PET-OMat-S (machine-learned potential) run on TiCoNi2Al4 (space group P4/mmm) finished: formation energy = -0.5 eV/atom
DFT (r2SCAN) run on NaZnCdInS4 (space group P1), P1 order with 60% unlike pairs finished: formation energy = -0.9 eV/atom
DFT-PBEsol run on La6Co2Mn (space group P-31m) finished: formation energy = 0.1 eV/atom
OFR2 run on Mg3LiCu2 (space group P4/mmm) finished: formation energy = -0.1 eV/atom